Computed values

MoH2Cp2 adsorbed on Si-terminated hexagonal MoSi2(10-11) | r2SCAN+rVV10//rev-vdW-DF2 (remark: the same calculation in rev-vdW-DF2 missed its lab check on binding energies) | harmonic free energy of adsorption at 10 Pa (200 °C): -0.02 eV | harmonic free energy of adsorption at 10 Pa (300 °C): 0.25 eV | harmonic free energy of adsorption at 10 Pa (400 °C): 0.51 eV
CH$_3$NC(CH$_3$)NCH$_2$ adsorbate on the aluminum-terminated (001) face of θ-CuAl$_2$ | r2SCAN+rVV10//rev-vdW-DF2 (remark: the same calculation in rev-vdW-DF2 missed its lab check on binding energies) | harmonic free energy of adsorption at 10 Pa (200 °C): -2.31 eV | harmonic free energy of adsorption at 10 Pa (300 °C): -2.00 eV | harmonic free energy of adsorption at 10 Pa (400 °C): -1.70 eV
MoCl3 adsorbed on Si-terminated Mo5Si3(110) | rev-vdW-DF2 (remark: this method missed its lab check on binding energies) | harmonic free energy of adsorption at 10 Pa (200 °C): -3.44 eV | harmonic free energy of adsorption at 10 Pa (300 °C): -3.15 eV | harmonic free energy of adsorption at 10 Pa (400 °C): -2.86 eV
SiCl2 adsorbed on Si-terminated Mo3Si(110) | RPBE//rev-vdW-DF2 (remark: the same calculation in rev-vdW-DF2 missed its lab check on binding energies) | harmonic free energy of adsorption at 10 Pa (200 °C): -0.32 eV | harmonic free energy of adsorption at 10 Pa (300 °C): -0.06 eV | harmonic free energy of adsorption at 10 Pa (400 °C): 0.20 eV
NHNH adsorbate on Ir(211) | rev-vdW-DF2 (remark: this method missed its lab check on binding energies) | harmonic free energy of adsorption at 10 Pa (200 °C): -1.73 eV | harmonic free energy of adsorption at 10 Pa (300 °C): -1.47 eV | harmonic free energy of adsorption at 10 Pa (400 °C): -1.22 eV
Al(CH3)2Cp adsorbed on Al/Rh-terminated RhAl(110) | optB88-vdW//rev-vdW-DF2 (remark: the same calculation in rev-vdW-DF2 missed its lab check on binding energies) | harmonic free energy of adsorption at 10 Pa (200 °C): -0.58 eV | harmonic free energy of adsorption at 10 Pa (300 °C): -0.24 eV | harmonic free energy of adsorption at 10 Pa (400 °C): 0.08 eV
BH$_2$N(C(CH$_3$)(NCH$_3$))(CH$_3$) on Ni(111) | optB88-vdW//rev-vdW-DF2 (remark: the same calculation in rev-vdW-DF2 missed its lab check on binding energies) | harmonic free energy of adsorption at 10 Pa (200 °C): -0.78 eV | harmonic free energy of adsorption at 10 Pa (300 °C): -0.46 eV | harmonic free energy of adsorption at 10 Pa (400 °C): -0.14 eV
Si$_2$H$_6$/t-WSi$_2$(112) (Si-terminated) | r2SCAN+rVV10//rev-vdW-DF2 (remark: the same calculation in rev-vdW-DF2 missed its lab check on binding energies) | harmonic free energy of adsorption at 10 Pa (200 °C): 0.71 eV | harmonic free energy of adsorption at 10 Pa (300 °C): 0.92 eV | harmonic free energy of adsorption at 10 Pa (400 °C): 1.13 eV